First-principles data

crystal & case & theory & result \\
\hline
first transition state in the aqueous cleavage of the Si-N bond of SiF3-NH2 (a cluster model of silicon nitride) by HF with H3O⁺ & 3 further explicit waters, etchant at 1 mol/L, its parts already together, associative path; at this point: Si-F forms and 2 H transfers & ωB97M-V/SMD//B3LYP-D4 & Si-N Wiberg bond order (bond to the leaving group) 0.80; central Si atomic charge (IAO) 2.07 e; net atomic charge of the leaving N from IAO population analysis -1.02 e; Wiberg index of the developing Si···F bond 0.14 \\
the first transition state in the aqueous cleavage of the Si-N bond of Si(NH2)(OH)2-NH2 (a cluster model of silicon nitride) by H3PO4 & 3 further explicit waters, etchant at 1 mol/L, associative path; at this point: Si-O forms & ωB97M-V/SMD//B3LYP-D4 & Si-N Wiberg bond order (bond to the leaving group) 0.53; central Si atomic charge (IAO) 1.88 e; net atomic charge of the leaving N from IAO population analysis -0.78 e; Wiberg index of the developing Si···O bond 0.10 \\